DFT results

* BiCuPtS3 (space group #19), (001) face: r2SCAN meta-GGA surface energy γ 0.35 J m⁻²
* cubic CaTiO3 (space group Pm-3m), (110) surface: r2SCAN meta-GGA (remark: perhaps lowered by a distortion) surface energy γ 3.49 J m⁻²
* Cd3Te2Se (space group #9), (33-1) face: r2SCAN+rVV10 surface energy γ 0.40 J m⁻²
* Cu3InTe4 (space group P-4m2), (113) surface: r2SCAN+rVV10 surface energy γ 0.49 J m⁻²
* Nb3Si (space group #82), (210) face: r2SCAN meta-GGA (remark: perhaps lowered by a distortion) surface energy γ 2.32 J m⁻²
* NdBiAl2O6 (space group Imm2), (112) surface: r2SCAN+rVV10 surface energy γ 1.59 J m⁻²
* K2Zn6O7 (space group #58), (011) face: r2SCAN meta-GGA surface energy γ 0.93 J m⁻²
* Sc5Ge3 (space group #193), (11-22) face: r2SCAN meta-GGA surface energy γ 1.45 J m⁻²
* NbAsO5 (space group C2/c), (10-2) surface: r2SCAN+rVV10 surface energy γ 1.03 J m⁻²
* Th2Hg3Sn3 (space group #47), (112) face: r2SCAN meta-GGA surface energy γ 0.74 J m⁻²
* CeNi(BO3)2 (space group #148), (10-17) face: r2SCAN+U surface energy γ 1.00 J m⁻²
* ScTaRu2 (space group Fm-3m), (221) surface: DFT (PBEsol) surface energy γ 2.80 J m⁻²